Simulation summary

compound  space group  theory  shear modulus μ [GPa]  modulus of elasticity [GPa]  experiment
Ca₁₂O₂₅Te₄  No. 1  DFT-r2SCAN  50  131  -
AgSe₂Tb  No. 62  DFT-r2SCAN  23  60  -
titanium dioxide (TiO₂)  No. 12  DFT-PBEsol  61  166  TiO2 (phase not stated): Young's modulus = 276 GPa; TiO2 (rutile, P42/mnm): shear modulus = 111 GPa
Ca3Mg5F16  P2/c  r²SCAN+rVV10  48  124  -
copper metavanadate (CuV₂O₆)  No. 15  r²SCAN+U  31  82  -
Pd2FeGa  I4/mmm  DFT-r2SCAN  38  107  -
AsCd₂Ge₂P₃  No. 5  DFT-r2SCAN  37  94  -
BaN₈OSi₆  No. 44  DFT-r2SCAN  110  274  -
AsBa₄LaS₁₆Sr₁₂  No. 2  r²SCAN+rVV10  33  82  -
BaFe₂O₁₂Sr₃Ti₂  No. 123  r²SCAN+U  109  270  -
P₇Pd₉Sr₂Y₃  No. 174  r²SCAN+rVV10  49  130  -
Hf₈N₉Sc₂Sn₂  No. 166  DFT-r2SCAN  114  284  -
Cu2CdO4  Fddd  DFT-r2SCAN  26  69  -
Ag₂Mo₃Ni₂O₁₂  No. 19  r²SCAN+U  31  79  -
Al₃Mo₄O₂₀W  No. 2  r²SCAN+U  26  64  -
CoGeTi  No. 62  DFT-r2SCAN  74  193  -
Sr2FeO4  I4/mmm  DFT-r2SCAN  71  178  -
Pa₃Se₂Si₅  No. 139  DFT-r2SCAN  61  155  -
Zn4Be3H4Te5  P1  r²SCAN+rVV10  26  64  -
DyO₆Tm₃  No. 146  DFT-r2SCAN  74  192  -
MnFe3Pt5  Cm  DFT-r2SCAN  72  193  -
Ge₃Hf₂Y₃  No. 193  DFT-r2SCAN  63  155  -
Ge₂HfY  No. 31  DFT-r2SCAN  48  124  -
CsScTe₂  No. 140  r²SCAN+rVV10  10  25  -
AgCd₂Se₄Tl  No. 31  r²SCAN+rVV10  12  34  -
Zr4Ni4Sn3Sb  P-43m  DFT-r2SCAN  79  199  -
MgPdTeO6  Pnc2  DFT-r2SCAN  100  253  -
Cu₃NaS₂  No. 122  DFT-r2SCAN  14  37  -
PbSb2O6-type nickel antimonate  -  r²SCAN+U  72  187  -
zinc silicon nitride (ZnSiN₂)  No. 29  DFT-r2SCAN  128  321  -
Co₁₆Si₈Sr₅  No. 65  DFT-r2SCAN  21  53  -
CdO₄Sb₂  No. 135  DFT-r2SCAN  12  33  -